DFT results

[r2SCAN meta-GGA] InIr2O6 (Cmmm), (010) surface: E_surf = 0.79 J m-2
[r2SCAN meta-GGA] TiTcSb (F-43m), (311) surface: E_surf = 0.63 J m-2
[r2SCAN meta-GGA] (510)-oriented Sn5O6 surface (Cc, monoclinic): E_surf = 0.42 J m-2
[r2SCAN meta-GGA] (201)-oriented IrGa surface (P213, cubic): E_surf = 1.78 J m-2
[r2SCAN meta-GGA] NiGaSn (Cmce), (311) surface, no spin: E_surf = 0.81 J m-2
[r2SCAN+D4] TaS5 (P21/m), (001) surface: E_surf = 0.12 J m-2
[r2SCAN meta-GGA] Ca2BeSb2 (I-42d), (001) surface: E_surf = 0.66 J m-2
[r2SCAN meta-GGA] (001)-oriented NaWO3 surface (P4/mbm, tetragonal): E_surf = 1.22 J m-2
[r2SCAN meta-GGA] (100)-oriented ZrMnFe surface (Imma, orthorhombic): E_surf = 2.13 J m-2
[r2SCAN meta-GGA] PdInSn (P42/mmc), (112) surface: E_surf = 0.81 J m-2
[r2SCAN meta-GGA] (110)-oriented type-I clathrate germanium surface (Pm-3n, cubic): E_surf = 1.00 J m-2; vs measured: Ge (Fd-3m): surface energy = 1.06 J/m² ({111} implied)
[r2SCAN meta-GGA] (131)-oriented NiPd5 surface (Cmmm, orthorhombic): E_surf = 1.54 J m-2
[r2SCAN meta-GGA] (0001)-oriented TaPt7 surface (P-6m2, hexagonal): E_surf = 1.64 J m-2
[r2SCAN meta-GGA] (100)-oriented Zn2Br2ClF surface (Cmc21, orthorhombic) (remark: perhaps lowered by a distortion): E_surf = 0.08 J m-2
[r2SCAN meta-GGA] (10-11)-oriented ErNiIn surface (P-62m, hexagonal), ISPIN = 1: E_surf = 1.38 J m-2
[r2SCAN meta-GGA] (001)-oriented RbNaAl2Si2 surface (Pmma, orthorhombic): E_surf = 0.07 J m-2
[r2SCAN meta-GGA] (0001)-oriented Ti2AsTe surface (P-6m2, hexagonal): E_surf = 0.87 J m-2
[r2SCAN meta-GGA] (410)-oriented Mg6FeRh3B20 surface (Pm, monoclinic): E_surf = 1.67 J m-2
[r2SCAN+rVV10] HgAuTeI (Pmma), (011) surface: E_surf = 0.28 J m-2
[r2SCAN+D4] ScI2 (P-3m1), (0001) surface: E_surf = 0.09 J m-2
[r2SCAN meta-GGA] (01-18)-oriented ScAl7O12 surface (R-3, rhombohedral): E_surf = 1.70 J m-2
[r2SCAN meta-GGA] (110)-oriented La2W2O9 surface (P21/c, monoclinic): E_surf = 0.90 J m-2
[r2SCAN+rVV10] (0001)-oriented CsNdTe2 surface (R-3m, rhombohedral): E_surf = 0.44 J m-2
[r2SCAN+rVV10] (10-1)-oriented GdIn7TeSe19 surface (P1, triclinic): E_surf = 0.14 J m-2